Calculated properties

[r2SCAN+rVV10] (100)-oriented tetragonal Sr4Sb2Se surface (space group I-42d), a different cut (remark: may be polar): surface energy σ = 0.88 J m⁻²
[r2SCAN+rVV10] orthorhombic Ti3SnO8 (space group Immm): density ρ = 5.02 g/cc, formation energy with respect to competing phases = 33 meV per atom, cohesive energy = 6.41 eV per atom
[Boltzmann equation in r2SCAN] tetragonal MnGeN2 (space group I-42d), temperature: 300: r2SCAN BTE mode-averaged phonon linewidth normalized by frequency at 300 K = 0.65 %, Wigner coherence term as a fraction of the total lattice thermal conductivity at 300 K (r2SCAN, Boltzmann transport) = 0.40 %
[r2SCAN meta-GGA] hexagonal WReSi2 (space group P-6m2): ΔE_f = -0.12 eV per atom
[r2SCAN+rVV10] Li4CuHgGe2 (space group P-4m2): bulk modulus = 61 GPa
[HSEsol] orthorhombic BaPbHf2S6 (space group Pmn21): average volume per atom = 23.2 Å3/atom
[r2SCAN meta-GGA] cubic Sr4Ga6O12Te (space group I-43m): average volume per atom = 19.3 Å3/atom
[r2SCAN+D4] trigonal AuSbTe4 (space group P-3m1): average volume per atom = 28.7 Å3/atom